compound	space group	method	result
Cu₆ZnIn	Pmm2, #25	DFT (r2SCAN)	elastic constant (C44) 35.5 GPa; elastic constant (C55) 32.5 GPa; elastic constant (C66) 46.8 GPa
CsRbNbCl₆	P-31c, #163	r2SCAN+rVV10 shifted to the HSE06 gap	refractive index at 589 nm (across c) 1.71; refractive index at 589 nm (along c) 1.66
C₂₁H₁₆ClNO	P-1, #2	r2SCAN with spin–orbit coupling	valence spin splitting 0.00 meV; valence spin splitting coefficient α 0.00 eV Å; conduction spin splitting 0.00 meV; conduction spin splitting coefficient α 0.00 eV Å
Ba₂GeN	Pnma, #62	r2SCAN+rVV10	magnetisation 0.042 T; spin polarisation at Fermi level -20 %